DFT results

| crystal | space group | method | remark | result |
|---|---|---|---|---|
| Ca8Pd2Ga intermetallic | Cm, monoclinic | r²SCAN | - | Ga quadrupolar coupling constant C_Q (absolute value) 10.8 MHz; highest Ga NQR frequency 5.70 MHz |
| SrCa2WN4 (strontium calcium tungsten nitride) | Pmn2_1, orthorhombic | r²SCAN | - | formation enthalpy -1.24 eV atom⁻¹ |
| Sr8Mg | I4/mmm | r²SCAN | metallic, and in good metals electrons carry most of the heat | Pugh's ratio B/G 1.72; speed of longitudinal sound waves 2.98 km s⁻¹; transverse sound velocity 1.71 km s⁻¹; Debye velocity 1.90 km s⁻¹; T_Debye 151 K; minimum lattice contribution to the thermal conductivity 0.26 W/m·K |
| LaRh3 | R-3m | r²SCAN | - | R at λ = 450 nm 58 %; R at λ = 550 nm 63 %; R at λ = 633 nm 67 %; R at λ = 650 nm 66 % |
| FeNi6Zn5 intermetallic | Cmmm, orthorhombic | r²SCAN | - | atomic volume 11.5 Å³/atom |
| ZnIn2CrCl6 (zinc indium chromium chloride) | Cm, monoclinic | r²SCAN+U+rVV10 | - | average volume of zinc atoms by Bader partitioning 12.5 Å^3; average volume of indium atoms by Bader partitioning 31.8 Å^3; average volume of chromium atoms by Bader partitioning 11.6 Å^3; average volume of chlorine atoms by Bader partitioning 29.1 Å^3 |
| NaCaRh4Ge4 | P4/mmm | r²SCAN | - | Ca 3d PDOS at E_F (states/eV/Ca atom) 0.24; Rh 4d PDOS at E_F (states/eV/Rh atom) 0.32; Ge 4s PDOS at E_F (states/eV/Ge atom) 0.049; Ge 4p PDOS at E_F (states/eV/Ge atom) 0.27 |
| MgZr2Pt2 intermetallic | P4/mbm, tetragonal | r²SCAN | - | width of the hyperbolic region 0.00 eV; interband ε_2 averaged over 800–2500 nm 45 |